Simulation summary

When gaseous RhCl(OH) (name: chloro(hydroxo)rhodium) is calculated with ωB97M-V//ωB97X-D3(BJ), the ground-state spin multiplicity is 4.
When gallium-site osmium in InGaZnO₄ (IGZO) (#10) (Ga and Zn ordered in rows, charge +3, spin 1, about Cs symmetry, nucleus: O with 1 Os at 1.76 Å and 2 Zn at 2.15 Å, 1.76 Å from the atom with the most spin) is calculated with PBEsol on HSE06 geometries, the isotropic ¹⁷O hyperfine coupling a is -3.28 MHz, the axial ¹⁷O hyperfine coupling b (A∥ = a + 2b) is -13.9 MHz, the quadrupole coupling eQVzz/h of ¹⁷O is 5.88 MHz and the net spin on the atom (in its Voronoi cell) is 0.166 electrons.
We ran r²SCAN+rVV10//rev-vdW-DF2 on Pd₆P (#14) (remark: not checked against measurements; counts from a falsely ferromagnetic state of an element) and found that its harmonic enthalpy of formation at 298 K (from solid Pd and black phosphorus) is -0.325 eV/atom.
We ran DFT-PBEsol on planar-constrained hexagonal h-Al₀.₇₅Sc₀.₂₅N with 8.33% of the cations replaced by Y (epitaxially strained to the (0001) plane of the wurtzite phase at +3% biaxial strain, single Al₃₂Sc₁₂Y₄N₄₈ SQS) (remark: not checked against measurements) and found that its lattice constant a is 3.388 Å and its lattice constant c is 4.407 Å.
When the reaction Ru(EtCp)2 → C14H17Ru* + H* (by C-H scission; Ru(EtCp)2 = bis(ethylcyclopentadienyl)ruthenium) at a full inhibitor layer of C6H6 (bound by C6H6 → C6H6*; 2.5 per nm²) on clean Ru(0001) surface (1.57 nm² surface unit cell) is calculated with r²SCAN+rVV10 (remark: includes a rearrangement of the surface; the inhibitors move aside, over an unknown barrier), the reacting C-H distance at the transition state is 1.53 Å, the reacting H-Ru distance at the transition state is 1.62 Å and the reacting C-Ru distance at the transition state is 2.12 Å.
When an O atom (bonded to 2 In and 2 Zn; 3.01 Å from the defect) at an O vacancy holding two H (charge 0; as two H on metals; the missing O was bonded to 3 In; nearest metals In at 2.0 Å, In at 2.3 Å, In at 2.8 Å, Zn at 3.5 Å and Zn at 3.6 Å) in amorphous In-Zn oxide (In:Zn = 1:5) is calculated with DFT-r2SCAN (remark: not checked against measurements; a learned potential made the glass; with the core hole its sign may differ), the initial-state O 1s binding-energy shift (relative to its element's mean in the defect-free film) is 0.40 eV and the initial-state O 1s binding-energy shift (relative to the same atom without the defect) is 0.06 eV.
When an O atom (bonded to 3 In and 1 Ga; 3.63 Å from the defect) at interstitial H (charge -1; as a hydroxyl; nearest metals Zn at 2.3 Å, Ga at 2.4 Å, In at 2.6 Å, In at 2.6 Å and In at 2.9 Å) in amorphous 10:1:1 indium-gallium-zinc oxide is calculated with LAK on r²SCAN geometries (remark: such values missed their lab check; a learned potential made the glass; it may ionize in a larger cell; metals trap two of the electrons, and in HSE06 such forms are almost never as stable as charge +1; includes a lasting rearrangement of the glass; the sign means little, as η is near 1), the quadrupole coupling C_Q of ¹⁷O is 1.58 MHz.
We ran transition-state theory on RPBE//r²SCAN+rVV10 on the reaction SiHCl3(g) → SiCl3* + H* (dissociative adsorption) at the two atoms of the upper terrace's last dimer (bare Si and bare Si) on stepped Si(001)-(2×1) with rebonded SB steps, H-terminated except at the reaction site (surface cell area 4.73 nm²) (remark: r2SCAN+rVV10 missed its lab check on barriers) and found that its log10 of the rate of crossing the barrier in s⁻¹ (from the gas at 1 Torr, per free site, 400 °C) is -3.4, its log10 of the rate of crossing the barrier in s⁻¹ (from the gas at 1 Torr, per free site, 600 °C) is -2.3, its log10 of the rate of crossing the barrier in s⁻¹ (from the gas at 1 Torr, per free site, 800 °C) is -1.6 and its log10 of the rate of crossing the barrier in s⁻¹ (from the gas at 1 Torr, per free site, 1000 °C) is -1.0.
We ran DFT-HSE06 on aluminum-site cobalt in CuAu-ordered Ga₀.₅Al₀.₅As (chemically ordered alloy, elemental reservoirs (Δμ_i = 0 for all species)) (remark: a hybrid suits this metal reservoir poorly; not checked against measurements) and found that its formation energy with Fermi level in mid gap is 0.98 eV, its most stable charge with Fermi level in mid gap is -1 e, its formation energy with Fermi level at valence band top (charge 0) is 1.66 eV and its formation energy with Fermi level at valence band top (charge -1) is 1.90 eV.
We ran DFT-r2SCAN on an interstitial copper atom in IrO₂ (iridium oxide) (#136) (remark: not checked against measurements; a structure wasn't relaxed in its final electronic state) and found that its solution energy (against bulk Cu) is 2.83 eV.
We ran RPBE on the Cu surface vacancy on C2/m CuAl(001) with Al/Cu termination (ideal bulk cut, most stable termination, unit cell with β = 125°) (remark: the same calculation in r2SCAN missed its lab check on pure metals' adatoms) and found that its migration barrier (along [0-10]) is 0.56 eV and its activation energy of diffusion, formation plus migration (along [0-10], stoichiometric crystal at 300 °C) is 0.78 eV.
We ran rev-vdW-DF2 on the reaction Al(CH3CH(CH2)CH3)2* + TiCpCl3* → Al(CH3CH(CH2)CH3)2Cl* + TiCpCl2* on Al-terminated Al3Ti(110) (remark: this method missed its lab check; the program warned about an electronic state; a lower minimum lies just before the saddle; the top lies below the separated reactants or products) and found that its activation barrier from the separately adsorbed reactants is -0.10 eV.